Computed values

crystal, space group, theory, Re ε_r at 633 nm wavelength, imaginary part of the dielectric constant at a wavelength of 633 nm
Ni3PS, P21/m, DFT (r2SCAN), -3.7, 12
In5Sn4Bi, P4/mmm, DFT (r2SCAN), -35, 31